Calculated properties

| Compound | Functional | Remark | ρ (insulator) [g/cm^3] | Optical dielectric constant of the insulator |
|---|---|---|---|---|
| amorphous Al2Hf2O7 on SiGe | r2SCAN | a learned potential made the glass; this method failed its lab check | 6.537 | 3.517 |
| a-MgSrO$_{2}$ on top of 1L-WSe$_{2}$ | r2SCAN | a learned potential made the glass; this method failed its lab check | 3.736 | 3.114 |
| a-Ta$_{0.6}$Hf$_{0.4}$O$_{2.3}$ on top of 1L-WS$_{2}$ | r2SCAN | a learned potential made the glass; this method failed its lab check | 7.550 | 4.013 |
| a-LuPO$_{4}$ on top of 4H-SiC | r2SCAN | a learned potential made the glass | 5.239 | 2.665 |